Calculated properties

crystal	case	functional	remark	IR band intensity per simulation cell (electric field along the surface normal) [km/mol]
NH2/H-terminated Si(100)-(2×1) (one of each per dimer, all NH2 on the same side of the dimer row)	band of the Mo-N stretch of NH bonded to Mo and Si (mixed with the Si-N stretch of NH bonded to Mo and Si; one mode per cell) at the reacting site after the step N-H* + MoO2Cl2 → N-MoO2Cl* + HCl, 1.2 nm² cell	rev-vdW-DF2	not checked against measurements; the product may have lower forms	61
β-Si3N4(0001) with surface densities of 6.0 nm⁻² for NH2 and 6.0 nm⁻² for NH	band of the rock of NH2 bonded to Hf and Si (one mode per cell) at the reacting site after the step N-HfCl3* + NH3 → N-HfCl2(NH2)* + HCl (earlier: HfCl4 binds at N-H and loses Cl as HCl), 1.5 nm² cell	DFT (PBEsol)	not checked against measurements; the product may have lower forms; less sure, as it couples to atoms that were held	26
α-cristobalite SiO2(101) with 4.9 single silanols per nm²	band of the bend of OH bonded to Si (mixed with the motion of the slab's own bonds; Si-O stretch of OH bonded to Si; the higher in wavenumber of 2 such; 4 modes per cell) at the reacting site before the step O-H* + Hf(OMe)4 → O-Hf(OMe)3* + MeOH, 1.6 nm² cell	r²SCAN+rVV10	not checked against measurements	130